- Ge2TeSe [Pmc21]: HSE06 + SOC intrinsic Seebeck coefficient along the c axis at room temperature 109 μV/K, intrinsic Seebeck coefficient along the c axis at 600 K -85 μV/K, intrinsic Seebeck coefficient along the c axis at 900 K -107 μV/K
- NH4In(HPO3)2 [P63mc], electrons: r²SCAN + SOC peak thermoelectric power factor per relaxation time at room temperature for a thermopower magnitude of 100 μV/K or more 4.4 ×10¹⁰ W/(m K² s)